DFT results

* Cu3ZnInSnO6 (P-6c2): hybrid DFT (HSE06) computed band gap Eg 1.8 eV
* orthorhombic V2MnSi6 (C222, #21): DFT (r2SCAN) net magnetic moment μ 0.1 μ_B/atom
* LiPdAl2 (Fm-3m), (331) surface: DFT (r2SCAN) γ_surf 1.2 J m⁻²
* Ni3SnAs (Pnma): DFT (r2SCAN) volume 14 Å³ per atom
* RbSbTe2 (R-3m): HSE06 with spin-orbit coupling computed band gap Eg 1.0 eV
* full-Heusler ScCo2Si, (331) surface plane: DFT (r2SCAN) work function 3.6 eV
* Ba2Zr3Ir7Pt2Al5 (Amm2): DFT (r2SCAN) formation energy -1.0 eV/atom
* monoclinic CaMg3CdTe5 (P21, #4): r2SCAN+rVV10 G 9 GPa, E 26 GPa